* intermetallic InCu3Au4Sn4 (C2/m): PET-OMat-S (machine-learned potential) Voigt–Reuss–Hill shear modulus 15.10 GPa, Hill-averaged Young's modulus 42.48 GPa, VRH Poisson's ratio 0.407, longitudinal wave velocity of the polycrystalline aggregate 2.973 km/s, isotropic aggregate VS 1.179 km/s, Debye characteristic temperature from elastic data 146.6 K
* titanium monoselenide, (11-20)-cut slab, thickness ~8 Å, S replacing the outermost Se atoms: HISS work function Φ 3.22 eV
* ScZrPSe (R3m), (11-20) slab, film thickness 5.5 Å: DFT-HSE06 theoretical band-gap energy 0.00 eV
* intermetallic AgPd5Al (P1): DFT-r2SCAN average volume per atom 15.0 Å3/atom
* vanadium oxydifluoride (Cc), Fe atom occupying a vanadium lattice site (Fe_{V}), 1 in every 8 substituted: DFT-r2SCAN net spin magnetisation per cell 11 Bohr magnetons, largest on-site spin moment 3.894 Bohr magnetons
* ThCuAsO (P4/nmm): DFT (LDA) DOS near EF (about ±0.2 eV) 0.055 states/eV per atom
* gallium aluminum sulfide (GaAlS3), neutral S vacancy defect (Vac_{S}) (next to 2 Al and 1 Ga) in a sheet, supercell of 20 atoms: DFT-HSE06 (remark: doubtful) valence band maximum below the vacuum level 6.41 eV
* intermetallic ScV2Ga4 (I4/mmm), (101) slab, film thickness 12.0 Å: r2SCAN+D3(BJ)-ATM DOS near EF (about ±0.2 eV) 0.696 states/eV per atom
* barium aluminum tantalate (Fm-3m), Ir atom occupying a Ta lattice site (Ir_{Ta}), 1 in every 4 substituted: TASK net spin magnetisation per cell 1.999 Bohr magnetons, largest on-site spin moment 1.077 Bohr magnetons
* In8Bi4SeS3 (C222): AM05 DOS near EF (about ±0.4 eV) 0.322 states/eV per atom
* NiSi2 (Fm-3m), Ir substituting for Si, 1 in 16: DFT-r2SCAN ΔE_sub 0.11 eV
* intermetallic Nb5In (P4/mmm): DFT-HSE06 DOS near EF (about ±0.4 eV) 0.669 states/eV per atom
* Ag2SnSe2Te (Cm), Bi atom occupying a Te lattice site (Bi_{Te}), 1 in every 6 substituted: DFT-r2SCAN ΔE_sub 0.91 eV
* zirconium titanium tantalum silicide (ZrTiTa2Si8) (Pmm2), Hf atom occupying a Ta lattice site (Hf_{Ta}) (site 2 of 2), 1 in every 8 substituted: DFT-r2SCAN DOS near EF (about ±0.4 eV) 0.365 states/eV per atom
* titanium chromium nitride (Ti4CrN5) (R-3m), neutral Cr vacancy defect (Vac_{Cr}), supercell of 40 atoms: PBEsol+DMFT largest long-lived d-shell local moment in the paramagnetic state 1.737 Bohr magnetons, largest equal-time local magnetic moment of any d shell 2.346 Bohr magnetons
* titanium iron arsenide (Ti2Fe3As2) (R3m): DFT-r2SCAN formation energy -0.39 eV per atom
* Cd3Hg2S3Se2 (C2): DFT-HSE06 minimum interatomic distance 2.550 angstrom
* intermetallic Fe6IrGa (R-3m), neutral Ir vacancy defect (Vac_{Ir}), supercell of 32 atoms: DFT-r2SCAN DOS near EF (about ±0.4 eV) 0.470 states/eV per atom, degree of spin polarisation around EF -22.87 %, net spin magnetisation per cell 67.95 Bohr magnetons, largest on-site spin moment 3.100 Bohr magnetons
* Hg3S2Te (Cc), (010) slab, film thickness 13.0 Å: PET-OMAD-S (machine-learned potential) surface energy 0.15 J/m²
* AsP5 (Cm), sheet, 2 layers: sX-LDA theoretical band-gap energy 0.96 eV
* intermetallic BaPtPdIn2 (P4/nmm), neutral In vacancy defect (Vac_{In}) (4-fold site), supercell of 30 atoms: DFT-r2SCAN DOS near EF (about ±0.4 eV) 0.500 states/eV per atom
* Hf6PtAl2 (P-62m), Cd substituting for Al, 1 in 6: WC DOS near EF (about ±0.4 eV) 0.938 states/eV per atom
* intermetallic Ag3Al5 (P2/m): DFT-HSE06 DOS near EF (about ±0.4 eV) 0.257 states/eV per atom
* Pt5AgZn6 (Cmmm), (010) surface, 6.0 Å film: DFT-HSE06 DOS near EF (about ±0.2 eV) 0.234 states/eV per atom
* Ti3Co4Ge4 (Immm): DFT-PBEsol formation energy -0.56 eV per atom
* intermetallic Au5Ag2Zn5 (C2/m): r2SCAN+SOC DOS near EF (about ±0.4 eV) 0.277 states/eV per atom
* barium platinum bismuth oxide (BaPtBiO6) (P312), neutral Pt interstitial (Pt_{i}), supercell of 27 atoms: optB86b-vdW DOS near EF (about ±0.4 eV) 0.297 states/eV per atom
* intermetallic W2Mo5 (I4/mmm): PET-MAD-S 1.6 (machine-learned potential) Voigt–Reuss–Hill shear modulus 101.3 GPa, Hill-averaged Young's modulus 259.6 GPa, elastic stiffness coefficient c11 336.4 GPa, elastic stiffness coefficient c12 129.4 GPa, elastic stiffness coefficient c13 129.6 GPa, elastic stiffness coefficient c33 335.6 GPa
* scandium palladium arsenide (ScPd5As) (P4/mmm), Ga atom occupying an As lattice site (Ga_{As}), 1 in every 4 substituted: optB88-vdW (remark: doubtful: it includes the strain energy of another functional's geometry) ΔE_sub -0.73 eV
* Nb4W2C5 (C2), N substituting for C (site 4 of 5), 1 in 15: r2SCAN+rVV10+SOC (remark: doubtful: it includes the strain energy of another functional's geometry) ΔE_sub -0.42 eV
* indium bismuth sulfide (In3Bi3S8) (R-3m), Pb atom occupying an In lattice site (Pb_{In}) (6-fold site), 1 in every 6 substituted: PET-OMAD-S (machine-learned potential) ΔE_sub -0.14 eV
* IrAlF6 (R-3), Ru substituting for Ir, 1 in 4: HISS theoretical E_LUMO − E_HOMO 4.117 eV, net spin magnetisation per cell 1 Bohr magnetons, largest on-site spin moment 0.754 Bohr magnetons